Simulation summary

CrAt₃ (space group R3̄, no. 148) by r2SCAN+rVV10 -> V/N 37 Å³ per atom
MoBS₃ (space group P3̄m1, no. 164) by r2SCAN+rVV10 -> net magnetic moment μ 0.0 μ_B/atom
MoO3 (space group P-1), no spin by r2SCAN+rVV10 -> B_0 53 GPa
aluminium vanadate (space group C2/m, no. 12) by r2SCAN -> D_calc 2.51 g/cm3, formation energy ΔE_cp relative to the most competing phases 27 meV/atom, cohesive energy E_c 6.10 eV atom⁻¹
Cs₂NaTaS₄ (space group Cmc2₁, no. 36) by r2SCAN -> D_calc 3.55 g/cm3, formation energy ΔE_cp relative to the most competing phases 34 meV/atom, cohesive energy E_c 4.24 eV atom⁻¹
Mn₂Ir (space group I4₁/amd, no. 141) by r2SCAN -> computed VBM–CBM gap 0.0 eV
CuVF₇ (space group Imma, no. 74) by r2SCAN+U -> computed smallest valence-to-conduction band separation at the same k-point 1.06 eV
BaSrH2Cl2 (space group P4/nmm) by HSE06 -> computed smallest valence-to-conduction band separation at the same k-point 4.70 eV, D_calc 3.82 g/cm3, formation energy ΔE_cp relative to the most competing phases 11 meV/atom
B-type ytterbia by r2SCAN -> net magnetic moment μ 0.0 μ_B/atom
ZrVW (space group Imma, no. 74) by PBE -> net magnetic moment μ 0.0 μ_B/atom
Al2Te3 (space group Cc) by HSE06 -> computed VBM–CBM gap 2.1 eV [lab value: Al2Te3 (phase not stated): band gap 2.4 eV]
CsTcH8 (space group P-62m) by r2SCAN -> D_calc 3.25 g/cm3, cohesive energy E_c 2.69 eV atom⁻¹
NaUN₂ (space group R3̄m, no. 166) by HSE06 -> enthalpy of formation -1.3 eV atom⁻¹
CsVF₃ (space group P6₃/mmc, no. 194) by PBE -> net magnetic moment μ 0.0 μ_B/atom
Li₂NiGa₂ (space group R3̄m, no. 166) by r2SCAN -> V/N 13 Å³ per atom
lithium barium fluoride (space group P6₃/mmc, no. 194) by r2SCAN -> computed smallest valence-to-conduction band separation at the same k-point 8.19 eV [lab value: LiBaF3 (Pm-3m): band gap 9.8 eV]